Simulation summary

According to hybrid DFT (HSE06), hydrogen in an interstitial position paired with hydrogen in an interstitial position in ordered Hf₀.₅Zr₀.₅O₂ (space group Pc) (polar orthorhombic phase, Hf and Zr in alternate (001) planes, charge -1, spin 1/2, about C1 symmetry, nucleus: O with 2 Zr at 2.05 to 2.18 Å, 1 Hf at 2.10 Å and 1 H at 2.25 Å, 2.18 Å from the atom with the most spin) (remark: this charge is never the stable one) has a ¹⁷O principal hyperfine coupling constant (smallest in magnitude) of -1.55 MHz, an intermediate-magnitude principal value of the ¹⁷O hyperfine tensor of -1.89 MHz, a largest-magnitude principal value of the ¹⁷O hyperfine tensor of -16.2 MHz and an A_iso^core(¹⁷O) of 3.12 MHz.